Compound & Symmetry & Method & Result \\
\hline
rock salt NdSe & Fm-3m & r2SCAN & plasma energy ħω_p (r2SCAN) 6.35 eV; 300 K resistivity of 8-nm-wide square nanowires calculated with the r²SCAN functional 41.3 uOhm cm; resistivity due to phonon scattering at 77 K, calculated with Ziman's formula 6.67 uOhm cm; Drude mean free time of electrons at room temperature from the r2SCAN functional 3.9 fs; phonon-limited (1/ρ)(dρ/dT) at room temperature from r2SCAN 0.342 % per K; r2SCAN electrical resistivity anisotropy ratio (max/min) 1.00 \\
HfCuSi$_2$ & P4/nmm & the bands' velocities (r2SCAN, with PBEsol's spin-orbit correction) & plasma energy ħω_p (r2SCAN) 4.48 eV \\
Cu$_2$Te$_2$Se & P-1 & r2SCAN & plasma energy ħω_p (r2SCAN) 2.01 eV; 300 K resistivity of 8-nm-wide square nanowires calculated with the r²SCAN functional 148.5 uOhm cm; electrical resistivity due to phonon scattering at 77 K, calculated with Ziman's formula and the r2SCAN functional 30.30 uOhm cm; Drude mean free time of electrons at room temperature from the r2SCAN functional 8.8 fs; phonon-limited (1/ρ)(dρ/dT) at room temperature from r2SCAN 0.341 % per K; r2SCAN electrical resistivity anisotropy ratio (max/min) 5.74 \\
Sc$_2$SbSe & Pmmn & the bands' velocities (r2SCAN, with PBEsol's spin-orbit correction) & plasma energy ħω_p (r2SCAN) 3.29 eV \\
Zn4Ag8Nd & I4/mmm & r2SCAN & plasma energy ħω_p (r2SCAN) 5.51 eV; 300 K resistivity of 8-nm-wide square nanowires calculated with the r²SCAN functional 29.9 uOhm cm; electrical resistivity due to phonon scattering at 77 K, calculated with Ziman's formula and the r2SCAN functional 3.12 uOhm cm; electron momentum relaxation time at room temperature (Drude model) 10.5 fs; phonon-limited (1/ρ)(dρ/dT) at room temperature from r2SCAN 0.346 % per K; r2SCAN electrical resistivity anisotropy ratio (max/min) 1.02 \\
ScIrSi & Pnma & r2SCAN & plasma energy ħω_p (r2SCAN) 1.91 eV; 300 K resistivity of 8-nm-wide square nanowires calculated with the r²SCAN functional 87.9 uOhm cm; electrical resistivity due to phonon scattering at 77 K, calculated with Ziman's formula and the r2SCAN functional 9.61 uOhm cm; Drude mean free time of electrons at room temperature from the r2SCAN functional 18.0 fs; phonon-limited TCR at room temperature 0.386 % per K; r2SCAN electrical resistivity anisotropy ratio (max/min) 2.30 \\
Ho$_2$Pt$_8$B & Amm2 & r2SCAN & plasma energy ħω_p (r2SCAN) 3.95 eV; 300 K resistivity of 8-nm-wide square nanowires calculated with the r²SCAN functional 26.7 uOhm cm; electrical resistivity due to phonon scattering at 77 K, calculated with Ziman's formula and the r2SCAN functional 6.71 uOhm cm; Drude mean free time of electrons at room temperature from the r2SCAN functional 9.7 fs; phonon-limited (1/ρ)(dρ/dT) at room temperature from r2SCAN 0.348 % per K; r2SCAN electrical resistivity anisotropy ratio (max/min) 3.28 \\
Sc$_2$VCo$_3$ & R-3m & r2SCAN & plasma energy ħω_p (r2SCAN) 4.33 eV; 300 K resistivity of 8-nm-wide square nanowires calculated with the r²SCAN functional 24.7 uOhm cm; electrical resistivity due to phonon scattering at 77 K, calculated with Ziman's formula and the r2SCAN functional 1.81 uOhm cm; Drude mean free time of electrons at room temperature from the r2SCAN functional 15.1 fs; phonon-limited TCR at room temperature 0.387 % per K; r2SCAN electrical resistivity anisotropy ratio (max/min) 1.45 \\
SmPtGe & Pnma & r2SCAN & plasma energy ħω_p (r2SCAN) 3.79 eV; 300 K resistivity of 8-nm-wide square nanowires calculated with the r²SCAN functional 46.7 uOhm cm; electrical resistivity due to phonon scattering at 77 K, calculated with Ziman's formula and the r2SCAN functional 10.42 uOhm cm; Drude mean free time of electrons at room temperature from the r2SCAN functional 6.7 fs; phonon-limited (1/ρ)(dρ/dT) at room temperature from r2SCAN 0.345 % per K; resistivity anisotropy ρ$_{max}$/ρ$_{min}$ 2.04 \\
CsCl-type SrCd & - & r2SCAN & plasma energy ħω_p (r2SCAN) 5.19 eV; 300 K resistivity of 8-nm-wide square nanowires calculated with the r²SCAN functional 29.5 uOhm cm; resistivity due to phonon scattering at 77 K, calculated with Ziman's formula 4.50 uOhm cm; Drude mean free time of electrons at room temperature from the r2SCAN functional 9.2 fs; phonon-limited (1/ρ)(dρ/dT) at room temperature from r2SCAN 0.339 % per K; r2SCAN electrical resistivity anisotropy ratio (max/min) 1.00 \\
NiAuSb$_2$ & P-3m1 & the bands' velocities (r2SCAN, with PBEsol's spin-orbit correction) & plasma energy ħω_p (r2SCAN) 5.89 eV \\
CaAg2Al3 & P6/mmm & r2SCAN & plasma energy ħω_p (r2SCAN) 5.48 eV; 300 K resistivity of 8-nm-wide square nanowires calculated with the r²SCAN functional 21.4 uOhm cm; resistivity due to phonon scattering at 77 K, calculated with Ziman's formula 1.53 uOhm cm; Drude mean free time of electrons at room temperature from the r2SCAN functional 15.2 fs; phonon-limited (1/ρ)(dρ/dT) at room temperature from r2SCAN 0.373 % per K; r2SCAN electrical resistivity anisotropy ratio (max/min) 1.47 \\
Zr$_2$NiSi & P2$_1$/m & r2SCAN & plasma energy ħω_p (r2SCAN) 3.31 eV; 300 K resistivity of 8-nm-wide square nanowires calculated with the r²SCAN functional 51.2 uOhm cm; electrical resistivity due to phonon scattering at 77 K, calculated with Ziman's formula and the r2SCAN functional 8.73 uOhm cm; electron momentum relaxation time at room temperature (Drude model) 7.58 fs; phonon-limited (1/ρ)(dρ/dT) at room temperature from r2SCAN 0.367 % per K; r2SCAN electrical resistivity anisotropy ratio (max/min) 2.04 \\
NiPt$_3$Si$_4$ & P2$_1$/m & r2SCAN & plasma energy ħω_p (r2SCAN) 4.42 eV; 300 K resistivity of 8-nm-wide square nanowires calculated with the r²SCAN functional 32.1 uOhm cm; electrical resistivity due to phonon scattering at 77 K, calculated with Ziman's formula and the r2SCAN functional 3.84 uOhm cm; Drude mean free time of electrons at room temperature from the r2SCAN functional 10.9 fs; phonon-limited (1/ρ)(dρ/dT) at room temperature from r2SCAN 0.366 % per K; r2SCAN electrical resistivity anisotropy ratio (max/min) 1.58 \\
Ca2Cu7Al3 & P2/m & r2SCAN & plasma energy ħω_p (r2SCAN) 5.83 eV; 300 K resistivity of 8-nm-wide square nanowires calculated with the r²SCAN functional 14.6 uOhm cm; electrical resistivity due to phonon scattering at 77 K, calculated with Ziman's formula and the r2SCAN functional 1.69 uOhm cm; electron momentum relaxation time at room temperature (Drude model) 12.4 fs; phonon-limited (1/ρ)(dρ/dT) at room temperature from r2SCAN 0.370 % per K; r2SCAN electrical resistivity anisotropy ratio (max/min) 1.89 \\
Sc6As5Se & C2/m & r2SCAN & plasma energy ħω_p (r2SCAN) 3.37 eV; 300 K resistivity of 8-nm-wide square nanowires calculated with the r²SCAN functional 55.0 uOhm cm; electrical resistivity due to phonon scattering at 77 K, calculated with Ziman's formula and the r2SCAN functional 1.58 uOhm cm; Drude mean free time of electrons at room temperature from the r2SCAN functional 26.6 fs; phonon-limited (1/ρ)(dρ/dT) at room temperature from r2SCAN 0.390 % per K; r2SCAN electrical resistivity anisotropy ratio (max/min) 1.03 \\